- Al3Y9S2O in P-3m1: r²SCAN density of states within about 0.4 eV of the Fermi level 0.610 states/eV per atom
- Sr2CuO3 (distrontium cuprate) in Immm, Be_Cu defect, substituted fraction x = 1/5: GGA-PBEsol (remark: doubtful: the average over energy may be far from the value at the Fermi level itself, and can even change the other way) density of states within about 0.4 eV of the Fermi level 0.131 states/eV per atom
- Ta3Nb4C2N5 in P3m1, Si substituting for C (site 1 of 2), 25% Si: mBEEF density of states within about 0.4 eV of the Fermi level 0.365 states/eV per atom
- Ni4Fe2AlMgC2 in I4/mmm: GGA-PBEsol density of states within about 0.4 eV of the Fermi level 0.568 states/eV per atom, shear modulus (Hill average) 110.3 GPa, Young's modulus (Hill average) 283.8 GPa, highest zone-centre vibration of the computed cell 854.2 cm⁻¹, energy of mixing from MgFeNi2C and AlFeNi2C in the P4/mmm structure -9.986 meV/atom, Poisson's ratio (Hill average) 0.287
- MoSi2-type AlAu2 in I4/mmm, Pt_Al defect, substituted fraction x = 1/9: HSE06 density of states within about 0.4 eV of the Fermi level 0.222 states/eV per atom
- Nb5CrCN5 in Pm, Bi substituting for Nb (site 5 of 5), 1 in 10: GGA-PBEsol (remark: not the ground state) density of states within about 0.4 eV of the Fermi level 0.410 states/eV per atom, spin polarisation near the Fermi level 8.13 %, net spin moment of the cell 5.549 μB, largest spin moment on one atom 2.396 μB
- VGa2Al8 intermetallic in P-1: HSE06 density of states within about 0.4 eV of the Fermi level 0.317 states/eV per atom
- hafnium silicide Hf5Si3 in P6_3/mcm, Bi_Si defect, substituted fraction x = 1/12: r2SCAN+rVV10 density of states within about 0.4 eV of the Fermi level 0.477 states/eV per atom